monoclinic PbSnCl4 in C2/m, No. 12 | LDA (remark: doubtful: it includes the strain energy of another functional's geometry) | heat of formation: -1.2 eV/atom
ZnGeN2 in R3m | PET-OMAD-S+D3(BJ) (machine-learned potential) | heat of formation: -0.2 eV/atom
Li2FeSiO4 in Pmn21 | PBE+U | heat of formation: -2.6 eV/atom
orthorhombic LiAlTe2 (lithium aluminum telluride) in Amm2, No. 38 | r²SCAN+D3(BJ)-ATM | heat of formation: -0.6 eV/atom